{"formula": "clean tungsten (110) surface", "case": "(1-ethyl-1,4-cyclohexadiene)(ethylbenzene)ruthenium adsorbed, 1.13 nm² cell", "xc": "transition-state theory on optB88-vdW//r²SCAN+rVV10", "remark": "not checked against measurements; crowded by its periodic images; the adsorbed molecule has a nearly broken bond", "Arrhenius activation energy of molecular desorption at 250 °C [eV]": 4.70, "log10 of the rate constant for non-dissociative desorption in s⁻¹ at 150 °C": -35.0, "log10 of the rate constant for non-dissociative desorption in s⁻¹ at 250 °C": -24.3, "log10 of the rate constant for non-dissociative desorption in s⁻¹ at 350 °C": -17.0, "log10 of the rate constant for non-dissociative desorption in s⁻¹ at 450 °C": -11.8}
{"formula": "a-SiO₂ slab with 4.1 surface OH per nm²", "case": "benzotriazole adsorbed, 1.45 nm² cell", "xc": "transition-state theory on ωB97M-V//r²SCAN+rVV10", "remark": "not checked against measurements; one patch of a glass that a learned potential made; the slab has a lower form", "Arrhenius activation energy of molecular desorption at 250 °C [eV]": 1.33, "log10 of the rate constant for non-dissociative desorption in s⁻¹ at 150 °C": 2.9, "log10 of the rate constant for non-dissociative desorption in s⁻¹ at 250 °C": 5.9, "log10 of the rate constant for non-dissociative desorption in s⁻¹ at 350 °C": 8.0, "log10 of the rate constant for non-dissociative desorption in s⁻¹ at 450 °C": 9.4}
{"formula": "a-Al₂O₃ slab with 7.2 surface OH per nm²", "case": "WCl5 adsorbed on a full inhibitor layer of acetic acid (bound by AcOH + OH* → C2H3O2* + H2O; 5.4 per nm²), 1.11 nm² cell", "xc": "transition-state theory on r²SCAN+rVV10", "remark": "not checked against measurements; one patch of a glass that a learned potential made; the reference layer relaxed to a lower form; the slab has a lower form; with estimated vibrations", "Arrhenius activation energy of molecular desorption at 400 °C [eV]": 1.28, "log10(A_des / s⁻¹) for molecular desorption at 400 °C": 18.1, "log10 of the rate constant for non-dissociative desorption in s⁻¹ at 250 °C": 5.7, "log10 of the rate constant for non-dissociative desorption in s⁻¹ at 400 °C": 8.5, "log10 of the rate constant for non-dissociative desorption in s⁻¹ at 550 °C": 10.2}
{"formula": "a-TiO₂ slab with 4.1 surface OH per nm²", "case": "bis(ethylcyclopentadienyl)ruthenium adsorbed on a full inhibitor layer of 3-hexyne (bound by hexyne + H* → C6H11*; 2.7 per nm²), 1.46 nm² cell", "xc": "transition-state theory on HSE06-D3(BJ)//r²SCAN+rVV10", "remark": "not checked against measurements; one patch of a glass that a learned potential made; with estimated vibrations", "Arrhenius activation energy of molecular desorption at 250 °C [eV]": 0.59, "log10 of the rate constant for non-dissociative desorption in s⁻¹ at 150 °C": 11.2, "log10 of the rate constant for non-dissociative desorption in s⁻¹ at 250 °C": 12.6}
{"formula": "clean ruthenium (0001) surface", "case": "H2O adsorbed on a full inhibitor layer of benzaldehyde (bound by benzaldehyde → C7H5O* + ½ H2; 2.5 per nm²), 1.57 nm² cell", "xc": "transition-state theory on optB88-vdW//r²SCAN+rVV10", "remark": "r2SCAN+rVV10 missed its lab check on layers' densities and losses; includes a rearrangement of the surface", "Arrhenius activation energy of molecular desorption at 250 °C [eV]": 0.51, "log10 of the rate constant for non-dissociative desorption in s⁻¹ at 150 °C": 11.2, "log10 of the rate constant for non-dissociative desorption in s⁻¹ at 250 °C": 12.4}
{"formula": "amorphous Si₃N₄ surface with 4.3 NH₂ nm⁻² and 4.3 NH nm⁻²", "case": "bis(ethylcyclopentadienyl)ruthenium adsorbed on a full inhibitor layer of methanesulfonic acid (bound by MeSO3H + NH2* → CH3SO3* + NH3; 3.4 per nm²), 1.16 nm² cell", "xc": "transition-state theory on ωB97M-V//r²SCAN+rVV10", "remark": "not checked against measurements; one patch of a glass that a learned potential made; the slab has a lower form; with estimated vibrations", "Arrhenius activation energy of molecular desorption at 250 °C [eV]": 0.77, "log10 of the rate constant for non-dissociative desorption in s⁻¹ at 150 °C": 9.0, "log10 of the rate constant for non-dissociative desorption in s⁻¹ at 250 °C": 10.8, "log10 of the rate constant for non-dissociative desorption in s⁻¹ at 350 °C": 12.0}
{"formula": "adsorbate-free Si(100) with p(2×2) dimer buckling", "case": "methylsilane adsorbed, 1.18 nm² cell", "xc": "transition-state theory on r²SCAN+rVV10", "Arrhenius activation energy of molecular desorption at 250 °C [eV]": 0.52, "log10(A_des / s⁻¹) for molecular desorption at 250 °C": 15.6, "log10 of the rate constant for non-dissociative desorption in s⁻¹ at 150 °C": 9.5, "log10 of the rate constant for non-dissociative desorption in s⁻¹ at 250 °C": 10.7, "log10 of the rate constant for non-dissociative desorption in s⁻¹ at 350 °C": 11.4, "log10 of the rate constant for non-dissociative desorption in s⁻¹ at 450 °C": 12.0}
{"formula": "a-InGaZnO₄ slab with 6.9 surface OH per nm²", "case": "bis(ethylcyclopentadienyl)ruthenium adsorbed on a full inhibitor layer of butanethiol (bound by BuSH + OH* → C4H9S* + H2O; 5.2 per nm²), 1.16 nm² cell", "xc": "transition-state theory on r²SCAN+rVV10", "remark": "not checked against measurements; one patch of a glass that a learned potential made; the slab has a lower form; with estimated vibrations", "Arrhenius activation energy of molecular desorption at 250 °C [eV]": 0.58, "log10(A_des / s⁻¹) for molecular desorption at 250 °C": 18.2, "log10 of the rate constant for non-dissociative desorption in s⁻¹ at 150 °C": 11.3, "log10 of the rate constant for non-dissociative desorption in s⁻¹ at 250 °C": 12.6}
{"formula": "amorphous WO₃ surface bearing 4.1 OH groups per square nanometer, a model of the native oxide on W metal", "case": "H2O adsorbed on a full inhibitor layer of butanethiol (bound by BuSH + OH* → C4H9S* + H2O; 4.1 per nm²), 1.46 nm² cell", "xc": "transition-state theory on optB88-vdW//r²SCAN+rVV10", "remark": "r2SCAN+rVV10 missed its lab check on layers' densities and losses; one patch of a glass that a learned potential made", "Arrhenius activation energy of molecular desorption at 250 °C [eV]": 0.44, "log10 of the rate constant for non-dissociative desorption in s⁻¹ at 150 °C": 9.5, "log10 of the rate constant for non-dissociative desorption in s⁻¹ at 250 °C": 10.5, "log10 of the rate constant for non-dissociative desorption in s⁻¹ at 350 °C": 11.2, "log10 of the rate constant for non-dissociative desorption in s⁻¹ at 450 °C": 11.7}
{"formula": "clean copper (111) surface", "case": "trimethylaluminium adsorbed, 0.88 nm² cell", "xc": "transition-state theory on optB88-vdW//r²SCAN+rVV10", "remark": "not checked against measurements", "Arrhenius activation energy of molecular desorption at 250 °C [eV]": 0.69, "log10 of the rate constant for non-dissociative desorption in s⁻¹ at 150 °C": 8.8, "log10 of the rate constant for non-dissociative desorption in s⁻¹ at 250 °C": 10.4, "log10 of the rate constant for non-dissociative desorption in s⁻¹ at 350 °C": 11.5, "log10 of the rate constant for non-dissociative desorption in s⁻¹ at 450 °C": 12.2}
{"formula": "bare Mo(110)", "case": "Mo(CO)6 adsorbed on a full inhibitor layer of 2,2,6,6-tetramethyl-3,5-heptanedione (enol) (bound by Hthd → C11H19O2* + ½ H2; 1.3 per nm²), less one molecule per cell,, 1.54 nm² cell", "xc": "transition-state theory on rev-vdW-DF2//r²SCAN+rVV10", "remark": "not checked against measurements; the adsorbed molecule has taken so much charge that it has all but reacted; with estimated vibrations", "Arrhenius activation energy of molecular desorption at 250 °C [eV]": 4.84, "log10 of the rate constant for non-dissociative desorption in s⁻¹ at 150 °C": -37.1, "log10 of the rate constant for non-dissociative desorption in s⁻¹ at 250 °C": -26.1, "log10 of the rate constant for non-dissociative desorption in s⁻¹ at 350 °C": -18.6}
{"formula": "pristine (100) surface of TiN", "case": "RuO4 adsorbed on a full inhibitor layer of butanethiol (bound by BuSH → C4H9S* + ½ H2; 5.6 per nm²), less one molecule per cell,, 1.78 nm² cell", "xc": "transition-state theory on optB88-vdW//r²SCAN+rVV10", "remark": "not checked against measurements; its electronic state is in doubt; the adsorbed precursor is ionized, so this holds only at about one per cell; the reference layer relaxed to a lower form; with estimated vibrations", "Arrhenius activation energy of molecular desorption at 250 °C [eV]": 0.76, "log10 of the rate constant for non-dissociative desorption in s⁻¹ at 150 °C": 6.3, "log10 of the rate constant for non-dissociative desorption in s⁻¹ at 250 °C": 8.1, "log10 of the rate constant for non-dissociative desorption in s⁻¹ at 350 °C": 9.2}